crystal; space group; system; functional; remark; calculated electronic band gap [eV]; experimental value
cubic MnRuNiAl; F-43m; (110) facet, film thickness 8.2 Å; HSE06 hybrid DFT; -; 0.00; -
tetragonal Cs2PbCl2Br2; I4/mmm; (100) facet, film thickness 5.6 Å; HSE06 hybrid DFT; -; 4.33; -
AuSn; Pnma; (100) surface, 4.3 Å film; HSE06 hybrid DFT; -; 0.00; bulk AuSn (B8_1, P63/mmc): band gap = 0 eV (a metal, no gap)
half-Heusler ZrIrAs; F-43m; (110) surface, 12.9 Å film; DFT (PBEsol); -; 0.00; -
LaAlF6; Fm-3m; -; HSE06 hybrid DFT; -; 9.34; -
orthorhombic TiSSe; Cmc21; -; MGGAC; doubtful: so small a gap may close between the k-points; 0.07; -
Ba3Al2Ge2; Immm; (100) surface, 8.6 Å film; r2SCAN meta-GGA; -; 0.00; -
hexagonal Sc3RuRh2Ga3; P-62m; -; r²SCAN+SOC; -; 0.00; -
Fe4Ge; -; film, in (110) orientation,, about 9 Å thick, with cobalt in place of the outermost iron; DFT (PBEsol); -; 0.00; -
TiNi2Al5; -; film, in (100) orientation,, film thickness ~8 Å, plane indexed on the ordered lattice, Pt replacing the outermost Al atoms; OFR2; -; 0.00; -
tetragonal BaSr2Zn; P4mm; -; r2SCAN meta-GGA; -; 0.00; -
Ba2CuO4; I4/mmm; -; DFT (PBEsol); -; 0.00; -
Ru6Al5P; Immm; (001) surface, 18.8 Å film; HSE06 hybrid DFT; -; 0.00; -
BaMgBi2; P4/nmm; (100) surface, 7.0 Å film; HSE06 hybrid DFT; -; 0.00; -
CuInSn; P42/mmc; (101) surface, 3.6 Å film; vdW-DF-cx; -; 0.00; -
Ba3SrSi6; Amm2; -; DFT-LDA; -; 0.00; -
Cd2HgZn2Se5; R3m; (11-20) surface, 4.2 Å film; HISS; -; 3.03; -
cubic Mg6SiCTe2; Fm-3m; -; DFT (PBEsol); -; 0.70; -
D022 MoNi3; I4/mmm; (100) facet, film thickness 5.3 Å; HSE06 hybrid DFT; -; 0.00; -
RuNi4Al5; C2/m; (100) surface, 17.8 Å film; HSE06 hybrid DFT; -; 0.00; -
rhombohedral MgYSc2Zn4; R-3m; (10-10) facet, film thickness 5.4 Å; HSE06 hybrid DFT; -; 0.00; -
TiCoNi4Al4; Cm; -; DFT (PBEsol); -; 0.00; -
AgSn2Bi; P21/m; (001) surface, 11.1 Å film; WC; -; 0.00; -
rhombohedral B5PAs3Sb; R3m; (11-20) facet, film thickness 3.4 Å; HSE06 hybrid DFT; -; 2.01; -